First-principles data

With DFT-HSE06, we obtain for Y on Hf's site next to interstitial Li in monoclinic HfO2 in P21/c (charge -1, spin 1/2, about C1 symmetry, nucleus: Hf with 7 O at 2.06 to 2.27 Å and 1 Li at 2.44 Å, with the most spin) (remark: hardly checked against measurements for such a metal; this charge is never the stable one; the orbital term is left out, and may be large; the isotropic part lacks core polarization) an A_iso(¹⁷⁷Hf) of -2.95 MHz and a ¹⁷⁷Hf anisotropic hyperfine parameter b (A∥ = a + 2b) of 7.83 MHz.